{"compound": "N₄Si₂W", "space_group": "P6₃/mmc", "system": "C-for-N substitution", "method": "the study of a defect (r²SCAN+rVV10, against HSE06's band edges)", "defect formation energy (DFE) with EF at the center of the band gap, under defect-favoring growth conditions [eV]": 1.16}
{"compound": "C₆Ta₂Y₂Zr₃", "space_group": "R3̄m", "method": "r2SCAN meta-GGA", "volume per atom [Å3/atom]": 14}